Calculated properties

r²SCAN+rVV10 predicts that orthorhombic barium difluoride has an elongation of the Wulff shape of 1.007, a Wulff shape flatness of 1.02, a fraction of the Wulff shape covered by the predominant {hkl} family of 30 %, a ⟨γ⟩_Wulff of 0.62 J m-2, a 5 nm particle formation energy of -4.131 eV atom⁻¹ and a sphericity of the Wulff shape of 0.94. Experiment gives BaF2 (fluorite, Fm-3m) a surface energy of 0.28 J/m² (controlled cleavage). a hydrogen-like model (on r²SCAN+rVV10's band mass) gives Li on Zn's site in Zn5Te4Se (space group P3m1) (remark: a hydrogen-like estimate) an acceptor level position above Ev of 0.10 eV and an energy separation between the deepest defect level and the nearest band edge of 0.10 eV. PBE0 predicts that Mg15 O48 Si16 Zr1 (space group Cmm2, No. 35) has a volume per atom of 8.2 Å3/atom. r2SCAN predicts that N1 P3 Sr6 (space group R-3, No. 148) has a volume per atom of 31.7 Å3/atom. the study of adsorption in HSE06+D4 (starting from r²SCAN's structures) predicts that the (1 3 0) face of C1 Ga1 Nb3 (space group Cmcm, No. 63) has an E_ads(H) from HSE06+D4 of -1.58 eV, an E_ads(Cl) from HSE06+D4 of -2.87 eV and an E_ads(H) − E_ads(Cl) (HSE06+D4) of 1.29 eV. r2SCAN gives Mg4Au3In (space group R-3m) a volume per atom of 18.4 Å3/atom. HSE06 predicts that Ag2 Ba1 S2 (space group P-3m1, No. 164) has a calculated energy band gap of 2.00 eV. r²SCAN+rVV10 gives the (1 0 0) face of PdSe (palladium monoselenide) (space group P42/m, No. 84) a surface energy per unit area of 1.05 J m-2.